First-principles data

Within LDA, a perovskite CaTiO3 supercell of 8 formula units with 1 Ti replaced by Mg and another 2 by Ta (most stable configuration found, fully relaxed, P1 symmetry, pseudocubic a ≤ b ≤ c, clamped single-domain values at 0 K) (remark: the same calculation in r2SCAN+rVV10 missed its lab check; the cell is polar, so this may be a frozen ferroelectric's response; r2SCAN+rVV10 overestimates undoped CaTiO3's permittivity) is found to have a lowest principal static k-value of 52.2, a middle principal value of the diagonalised static permittivity tensor of 121 and a largest principal zero-frequency dielectric constant of 176. Within PBEsol, perovskite SrTiO3 with 1 Sc for Ti and 1 Ta for Ti in 8 formula units (lowest arrangement found, stress-free, space group P1, pseudocubic axes a ≤ b ≤ c, single domain at 0 K and fixed strain) (remark: the same calculation in r2SCAN+rVV10 missed its lab check; a very soft mode makes the permittivity uncertain along one axis; functionals give different space groups; the cell is polar, so this may be a frozen ferroelectric's response; omits the quantum motion that keeps real SrTiO3 non-polar) is found to have a lowest principal static k-value of 66.0, a middle principal value of the diagonalised static permittivity tensor of 159 and a largest principal zero-frequency dielectric constant of 256. rutile-structured TiO2 with 2 aluminum substituted for titanium and 1 missing oxygen atom per 8 formula units (most energetically favorable configuration examined, (001) film with 0% biaxial misfit strain, symmetry Cm, ideal rutile parent-cell axes a ≤ b, constant-strain monodomain response at 0 K) was studied in r2SCAN+rVV10 with PBEsol's Born charges and ε∞ (remark: this method missed its lab check; undoped rutile TiO2 comes out much too soft), where its lowest principal static k-value equals 28.0, its middle principal value of the diagonalised static permittivity tensor equals 30.2 and its largest principal zero-frequency dielectric constant equals 67.8. Within LDA, a perovskite superlattice with SrTiO3 and CaHfO3 layered parallel to the (111) plane (2 and 2 cation planes in turn, stress-free, space group R3, pseudocubic axes a ≤ b ≤ c, single domain at 0 K and fixed strain) (remark: the same calculation in r2SCAN+rVV10 missed its lab check; the cell is polar, so this may be a frozen ferroelectric's response; omits the quantum motion that keeps real SrTiO3 non-polar) is found to have a lowest principal static k-value of 34.0, a middle principal value of the diagonalised static permittivity tensor of 34.7 and a largest principal zero-frequency dielectric constant of 34.8. rutile TiO2 with 1 Mg for Ti and 2 Ta for Ti in 16 formula units (lowest arrangement found, stress-free, space group Cm, the ideal rutile cell's axes a ≤ b, single domain at 0 K and fixed strain) was studied in LDA (remark: the same calculation in r2SCAN+rVV10 missed its lab check; the rutile cell can't hold a distortion that may lower it; functionals disagree on how polar it is; the cell is polar, so this may be a frozen ferroelectric's response; undoped rutile TiO2 comes out much too soft), where its lowest principal static k-value equals 122, its middle principal value of the diagonalised static permittivity tensor equals 157 and its largest principal zero-frequency dielectric constant equals 439. perovskite-phase SrTiO3 ((111)-oriented single-domain R3c film, misfit strain u_m = 0%, pseudocubic axes ordered a ≤ b ≤ c, 0 K, fixed-strain boundary conditions) was studied in r2SCAN+rVV10 with PBEsol's Born charges and ε∞ (remark: this method missed its lab check; functionals disagree over twofold along one direction; functionals disagree on whether it's polar; the cell is polar, so this may be a frozen ferroelectric's response; its symmetry isn't settled; omits the quantum motion that keeps real SrTiO3 non-polar), where its lowest principal static k-value equals 339, its lower bound on the middle principal static permittivity equals 420 and its lower bound on the highest principal static permittivity equals 520. perovskite PbHfO3 (stress-free, space group R3c, pseudocubic axes a ≤ b ≤ c, single domain at 0 K and fixed strain) was studied in LDA (remark: not checked against measurements; the cell is polar, so this may be a frozen ferroelectric's response), where its lowest principal static k-value equals 48.2, its middle principal value of the diagonalised static permittivity tensor equals 79.1 and its largest principal zero-frequency dielectric constant equals 79.8. perovskite CaTiO3 ((110) film at 0% biaxial strain, space group P-1, pseudocubic axes a ≤ b, single domain at 0 K and fixed strain) was studied in LDA (remark: the same calculation in r2SCAN+rVV10 missed its lab check; functionals disagree over twofold along one direction; r2SCAN+rVV10 overestimates undoped CaTiO3's permittivity), where its lowest principal static k-value equals 154, its middle principal value of the diagonalised static permittivity tensor equals 176 and its largest principal zero-frequency dielectric constant equals 224. a (101) superlattice of rutile TiO2 and ZrO2 (1 and 1 cation planes in turn, stress-free, space group Pc, the ideal rutile cell's axes, single domain at 0 K and fixed strain) was studied in PBEsol (remark: the same calculation in r2SCAN+rVV10 missed its lab check; the cell is polar, so this may be a frozen ferroelectric's response; undoped rutile TiO2 comes out much too soft), where its lowest principal static k-value equals 38.6, its middle principal value of the diagonalised static permittivity tensor equals 48.5 and its largest principal zero-frequency dielectric constant equals 66.7. rutile-phase TiO2 containing 2 La and 1 Mo in place of Ti atoms per 8 formula units (most stable configuration found, fully relaxed cell, P1 symmetry, parent rutile axes a ≤ b, monodomain response at 0 K and fixed strain) was studied in LDA (remark: the same calculation in r2SCAN+rVV10 missed its lab check; the rutile cell is partly reconstructed; the cell is polar, so this may be a frozen ferroelectric's response; undoped rutile TiO2 comes out much too soft), where its lowest principal static k-value equals 15.3, its middle principal value of the diagonalised static permittivity tensor equals 22.8 and its largest principal zero-frequency dielectric constant equals 53.0. TiO2:In,Cl (rutile, 1 In_Ti + 1 Cl_O in 8 f.u.) (Cm symmetry, lowest in energy of the configurations tested, zero-stress cell, axes as in ideal rutile (a ≤ b), single domain at constant strain and 0 K) was studied in r2SCAN+rVV10 with PBEsol's Born charges and ε∞ (remark: this method missed its lab check; a very soft mode makes the permittivity uncertain along one axis; the cell is polar, so this may be a frozen ferroelectric's response; undoped rutile TiO2 comes out much too soft), where its lowest principal static k-value equals 22.9, its middle principal value of the diagonalised static permittivity tensor equals 48.3 and its largest principal zero-frequency dielectric constant equals 630. a perovskite SrTiO3 supercell of 8 formula units with 1 Ti replaced by Al and another 1 by Nb (most favorable arrangement found, cell and ions relaxed, space group Pm, pseudo-cubic axes with a ≤ b ≤ c, monodomain fixed-strain response at 0 K) was studied in r2SCAN+rVV10 with PBEsol's Born charges and ε∞ (remark: this method missed its lab check; functionals disagree over twofold along one direction; the cell is polar, so this may be a frozen ferroelectric's response; omits the quantum motion that keeps real SrTiO3 non-polar), where its lowest principal static k-value equals 105, its middle principal value of the diagonalised static permittivity tensor equals 122 and its largest principal zero-frequency dielectric constant equals 327. Within LDA, anatase TiO2 with 2 Te for Ti in 8 formula units (one quasi-random cell, stress-free, space group P-1, the ideal anatase cell's axes a ≤ b, single domain at 0 K and fixed strain) (remark: the same calculation in r2SCAN+rVV10 missed its lab check) is found to have a lowest principal static k-value of 25.1, a middle principal value of the diagonalised static permittivity tensor of 27.3 and a largest principal zero-frequency dielectric constant of 68.5. a (100) superlattice of rutile TiO2 and HfO2 (2 and 2 cation planes in turn, stress-free, space group Pc, the ideal rutile cell's axes, single domain at 0 K and fixed strain) was studied in LDA (remark: the same calculation in r2SCAN+rVV10 missed its lab check; the cell is polar, so this may be a frozen ferroelectric's response; undoped rutile TiO2 comes out much too soft), where its lowest principal static k-value equals 36.8, its middle principal value of the diagonalised static permittivity tensor equals 37.7 and its largest principal zero-frequency dielectric constant equals 46.1. rutile-phase TiO2 containing 1 N and 1 F in place of O atoms per 16 formula units (lowest arrangement found, stress-free, space group Fmm2, the ideal rutile cell's axes a ≤ b, single domain at 0 K and fixed strain) was studied in r2SCAN+rVV10 with PBEsol's Born charges and ε∞ (remark: this method missed its lab check; functionals disagree over twofold along one direction; functionals disagree on how polar it is; the cell is polar, so this may be a frozen ferroelectric's response; undoped rutile TiO2 comes out much too soft), where its lowest principal static k-value equals 163, its middle principal value of the diagonalised static permittivity tensor equals 431 and its largest principal zero-frequency dielectric constant equals 1240. rock-salt MgO with 6 Be for Mg in 16 formula units (one quasi-random cell, stress-free, space group P1, pseudocubic axes a ≤ b ≤ c, single domain at 0 K and fixed strain) was studied in LDA (remark: the same calculation in r2SCAN+rVV10 missed its lab check; the rock-salt cell is probably only metastable; the rock-salt cell is far from its ideal form; r2SCAN+rVV10 misses the rise in permittivity seen in real (Be,Mg)O films), where its lowest principal static k-value equals 9.04, its middle principal value of the diagonalised static permittivity tensor equals 9.85 and its largest principal zero-frequency dielectric constant equals 14.2.